Calculated properties

amorphous In-Ga-Zn oxide (In:Ga:Zn = 2:2:1), mean spectrum of 8 random O atoms, defect-free, quenched sample 2, 1 eV broadening, energy scale calibrated to ZnO's measured peak by r²SCAN with a full core hole (remark: not checked against measurements; a learned potential made the glass) => O K-edge XAS peak cross-section (1st of 2 peaks) 0.89 Mb, O K-edge absorption cross section at the 2nd of 2 peaks 0.83 Mb
Al (No. 225), vanadium replacing aluminum at the pure edge (1/2)⟨110⟩ dislocation, Burgers vector 1/2⟨110⟩, line along ⟨112⟩, glide plane (111), one defect per 9.8 Å of line by PBEsol => shortest bond length of V at the dislocation core 2.67 Å, net charge of V at the dislocation core from Löwdin population analysis 0.46 e, distance of the lowest-energy site from the dislocation core centre 4.7 Å, excess Voronoi volume of its most stable site in the clean dislocation core -2.4 %
amorphous In-Ga-O with In:Ga = 1:1, In atom (bonded to 5 O; 3.25 Å from the defect) at an O vacancy holding one H (charge -1; as H on metal; the missing O was bonded to 3 In; nearest metals In at 1.7 Å, In at 1.9 Å, In at 2.4 Å, Ga at 3.4 Å and In at 3.4 Å) by LAK on r²SCAN geometries (remark: such values missed their lab check, which had only other elements; a learned potential made the glass; metals trap two of the electrons, and in HSE06 such forms are almost never as stable as charge +1) => C_Q(¹¹⁵In) 159 MHz
the gas-phase protolysis MoO2Br2 + HCl → MoO2BrCl + HBr by CCSD(T)//ωB97X-D3(BJ) (remark: the same calculation in ωB97M-V missed its lab check on transition metals' reaction enthalpies) => enthalpy of reaction at 298 K 7.7 kJ/mol
reaction Ru(chd)(CO)2* → Ru(CO)2* + chd* on Ru(0001), chd: 1,3-cyclohexadiene by optB88-vdW//rev-vdW-DF2 (remark: the same calculation in rev-vdW-DF2 missed its lab check; DFT didn't follow the whole path; the saddle is mainly another motion than the bond's breaking) => energy barrier for the surface reaction from the adsorbed initial state 1.21 eV
rupture of the Si–N bond of Si(OSiH3)2(OH)-NHSiH3 (a model cluster for silicon oxynitride) by a water molecule with the aid of H3PO4 in aqueous solution, 3 further explicit waters, etchant at 1 mol/L, associative path by ωB97M-V/C-PCM//B3LYP-D4 (remark: this method missed its lab check; ωB97M-V's Si-N barriers are far below those from measured etch rates) => effective activation Gibbs energy at 25 °C (maximum rise above the lowest preceding minimum, reactants included) 63.2 kJ/mol, log10 of the Eyring rate constant per bond (s⁻¹) at 25 °C and 1 M etchant 1.7
diamond cubic Si (Fd-3m), vacancy of Si, charge +1, spin 1/2, about D2d symmetry, nucleus: Si with 3 Si at 2.34 to 2.40 Å, with the most spin, mean of 4 alike by r²SCAN on HSE06 geometries (remark: the ground state is unsure; may not be the lowest state of this charge; not fully relaxed; not the lowest state that a search found; the isotropic part lacks core polarization) => ²⁹Si a_iso -133 MHz, ²⁹Si anisotropic HFCC A_aniso (A∥ = A_iso + 2A_aniso) -17.2 MHz
Pd atom at an interstitial site inside a suspended 2H-MoS2 monolayer by rev-vdW-DF2 (remark: the same atoms are lower as another defect; not checked against measurements) => binding energy of the free neutral atom to the sheet (positive if bound) -2.81 eV
regular Si-O bond near the interface of monoclinic HfO2(001) on amorphous SiO2, 0.6 Å into the amorphous SiO2 from interface 1, total charge 0, reaction: Si-O + H2 → Si-H + H-O by HISS + transition-state theory with a kT/h prefactor (remark: one path at one site in one model; the bonds that change differ from those named; may include a change elsewhere in the stack; more than one step, with one saddle converged; not checked against measurements) => log₁₀ of the forward reaction rate (s⁻¹) including zero-point energy at 125 °C -19.9, log₁₀ of the forward reaction rate (s⁻¹) including zero-point energy at 400 °C -6.3, zero-point-corrected log10 of the reverse reaction rate in s⁻¹ at 125 °C -3.7, zero-point-corrected log10 of the reverse reaction rate in s⁻¹ at 400 °C 3.3
amorphous InGaZnO4 of low density (4.75 g/cm³), O atom (bonded to 1 In and 2 Ga; 3.07 Å from the defect) at an O vacancy (charge 0; the missing O was bonded to 2 In and 1 Ga; nearest metals In at 1.5 Å, Ga at 1.9 Å, Zn at 3.0 Å, In at 3.1 Å and Ga at 3.4 Å) by r2SCAN (remark: not checked against measurements; a learned potential made the glass; includes a lasting rearrangement of the glass; with the core hole its sign may differ) => O 1s binding energy shift without final-state effects, relative to the O average in the defect-free film -0.15 eV, O 1s BE shift (initial state only, same atom, defective minus pristine) -0.22 eV
sphalerite-type Ga0.75Sc0.25N with B occupying 2.08% of the cation sublattice, stress-free, one quasi-random Ga35Sc12BN48 cell by r²SCAN+rVV10 => unit-cell volume per cation site 23.77 Å^3
V_O–H complex near the a-HfO2/a-InGaZnO4 interface, 5.7 Å into the amorphous HfO2 from interface 1 by HISS (remark: one site in one model; one charge is only metastable; the passivant doesn't stay bonded at the defect; includes a wider rearrangement of the stack; the same calculation in HSE06 missed its lab check) => thermodynamic charge-state transition energy (+3/+2) measured from the valence band top of amorphous InGaZnO4 6.65 eV, thermodynamic charge-state transition energy (+3/+1) measured from the valence band top of amorphous InGaZnO4 4.18 eV
surface reaction Ir(CH2CHCH2)2(ads) + H(ads) → Ir(CH2CHCH2)(ads) + CH3CHCH2(ads) on Ir(211) by RPBE//rev-vdW-DF2 (remark: this method puts whole depositions too far uphill) => reaction energy with each species adsorbed separately -0.25 eV
single Mo adatom on Mo(110) with a 3:1 Mo:Zr mixed surface layer by transition-state theory on PBEsol with r²SCAN+rVV10's prefactor (remark: not checked against measurements; the added element's arrangement is assumed) => site-to-site jump frequency per path along the easiest direction at 25 °C 1.1e-18 s⁻¹, site-to-site jump frequency per path along the easiest direction at 100 °C 1.7e-12 s⁻¹, site-to-site jump frequency per path along the easiest direction at 250 °C 2e-05 s⁻¹, site-to-site jump frequency per path along the easiest direction at 400 °C 0.17 s⁻¹
hydroxylated monoclinic ZrO2 (-111) surface with a bridging OH density of 4.5 nm⁻², reaction O-H* + MoCl5 → O-MoCl4* + HCl at a full inhibitor layer of bis(dimethylamino)dimethylsilane (bound by SiMe2(NMe2)2 + H* → SiC4H12N* + C2H7N; 2.3 per nm²), less one molecule per cell,, 1.33 nm² cell by r²SCAN+rVV10 (remark: not checked against measurements) => ΔETS (vs. separated reactants) -1.87 eV, activation energy from the adsorbed state 1.72 eV, shift of the transition-state energy by the inhibitor, inhibited less uninhibited surface, each at its best site 0.22 eV, reaction energy to the adsorbed products, relative to the separated reactants -3.16 eV, E(separated products) − E(separated reactants) -2.82 eV
Mo/o-Hf0.5Zr0.5O2/Mo stack in short circuit ((001)-oriented Pca2_1 film, (110)-oriented metal), 8 cation planes thick, ordered alloy, bcc Mo strained to fit the film, abrupt single-domain model, polarization counted from cubic fluorite, with 1/2 N added for each outermost cation at its top interface, polarized away from the top interface by PBEsol with a finer k-mesh on r²SCAN+rVV10 geometries (remark: not checked against measurements; includes any change in the interface's reconstruction) => ΔE vs. the stoichiometric interface (ref. N2, 0 K, uncorrected) -1.92 eV per N added